Computed values

- Si2N2O (Cmc21), interstitial H, charge -1, C1 symmetry: RPBE at r2SCAN's lattice bond length H-Si (at the defect) 1.523 Å
- amorphous InGaZnO4 of low density (4.75 g/cm³), O atom (bonded to 2 In, 1 Ga and 1 Zn at 1.95 to 2.29 Å), defect-free, quenched sample 4: DFT-r2SCAN (remark: such values missed their lab check; a learned potential made the glass) quadrupole coupling C_Q of ¹⁷O 3.15 MHz, field-gradient asymmetry η 0.24
- wurtzite AlN doped with 41.7% Sc on the cation sites, (0001) film at 0% biaxial strain, one quasi-random Al28Sc20N48 cell, single domain: DFT-r2SCAN (remark: not checked against measurements; functionals disagree widely) piezoelectric constant d33,f of a clamped film (along its normal) 15.36 pm/V
- abstraction reaction Al(CH$_3$)$_2$Cl + CH$_3$ → Al(CH$_2$)(CH$_3$)Cl + CH$_4$ in the gas phase: transition-state theory with Eckart tunneling on ωB97M-V//ωB97X-D3(BJ) log10 of the reaction probability per collision (100 °C, high-pressure limit) -9.6, log10 of the reaction probability per collision (200 °C, high-pressure limit) -8.5, log10 of the reaction probability per collision (300 °C, high-pressure limit) -7.8, log10 of the reaction probability per collision (400 °C, high-pressure limit) -7.2
- perovskite compound SrTiO$_3$, (110) film at +3% biaxial strain, space group Cc: r2SCAN+rVV10 (remark: not checked against measurements) effective coordination number of Ti 5.4, largest displacement of Ti from its ideal site 0.18 Å, largest displacement of O from its ideal site 0.14 Å
- gas-phase silylation reaction TaF$_5$ + SiH$_2$Cl$_2$ → Ta(SiHCl$_2$)F$_4$ + HF: transition-state theory with Eckart tunneling on ωB97M-V//ωB97X-D3(BJ) (remark: not checked against measurements) log10 of the reaction probability per collision (100 °C, high-pressure limit) -29.9, log10 of the reaction probability per collision (200 °C, high-pressure limit) -24.7, log10 of the reaction probability per collision (300 °C, high-pressure limit) -21.2, log10 of the reaction probability per collision (400 °C, high-pressure limit) -18.8
- cubic tungsten (W) (#229), In substituting for W at the unstable stacking fault for 1/2[11-1] slip on (112): RPBE on r2SCAN geometries (remark: not checked against measurements) segregation energy (on the site nearest the fault plane, negative if bound) -0.938 eV
- MoO$_2$F$_2$ + HI → MoO(OH)F$_2$I (addition, gas phase): transition-state theory with Eckart tunneling on r2SCAN-D4//ωB97X-D3(BJ) (remark: not checked against measurements; may be far slower at low pressure) log10 of the rate constant in cm³ molecule⁻¹ s⁻¹ (100 °C, high-pressure limit) -18.5, log10 of the rate constant in cm³ molecule⁻¹ s⁻¹ (200 °C, high-pressure limit) -17.4, log10 of the rate constant in cm³ molecule⁻¹ s⁻¹ (300 °C, high-pressure limit) -16.7, log10 of the rate constant in cm³ molecule⁻¹ s⁻¹ (400 °C, high-pressure limit) -16.2
- cobalt disilicide (CoSi$_2$), (223)-oriented surface, fluorite structure, unreconstructed, terrace ending in a whole Si-Co-Si layer, vicinal to (111), lowest-energy edge termination in PBEsol at midway chemical potentials, whose least coordinated atom is Si with 5 neighbours, with 1 more Si atom per period than the crystal and its terraces would have: DFT-PBEsol (remark: not checked against measurements) surface energy (chemical potentials midway between the pure elements' limits) 1.95 J/m2
- α-alumina (#167), vacancy–carbon defect pair (v$_{\mathrm{Al}}$–C$_{\mathrm{Al}}$), charge +1, spin 3/2, about C1 symmetry, nucleus: O with 4 Al at 1.87 to 2.01 Å, 6.79 Å from the atom with the most spin: DFT-HSE06 (remark: a state with opposed spins is lower; the ground state is unsure) net p spin on the atom (in its PAW sphere) 0.115 electrons
- surface reaction C$_2$H$_6$(a) → C$_2$H$_5$(a) + H(a) on the Si termination of TiSi(210) (unit cell axes b < c < a): harmonic transition-state theory on rev-vdW-DF2 (remark: this method missed its lab check on barriers) log10 of the forward rate constant in s⁻¹ (200 °C) 2.1, log10 of the forward rate constant in s⁻¹ (300 °C) 3.9, log10 of the forward rate constant in s⁻¹ (400 °C) 5.1, log10 of the backward rate constant in s⁻¹ (300 °C, per site at unit coverages) 8.0, log10 of the reaction probability per collision from the gas (300 °C) -8.1
- dissociation of adsorbed Hf(N(CH$_3$)$_2$)2 into adsorbed Hf(N(CH$_3$)$_2$) and N(CH$_3$)$_2$ on Hf/N-terminated HfN(100): harmonic transition-state theory on optB88-vdW//rev-vdW-DF2 (remark: the same calculation in rev-vdW-DF2 missed its lab check on barriers; the program warned about an electronic state) log10 of the forward rate constant in s⁻¹ (200 °C) -2.7, log10 of the forward rate constant in s⁻¹ (300 °C) 0.0, log10 of the forward rate constant in s⁻¹ (400 °C) 1.9, log10 of the backward rate constant in s⁻¹ (300 °C, per site at unit coverages) 9.0